Formula; Space group; Method; Average distance between Co and its 10 nearest neighbours [Å]; Average distance between Ru and its 10 nearest neighbours [Å]
Ni₂CoRu₃Si₄; P2/m; r²SCAN; 2.449; 2.506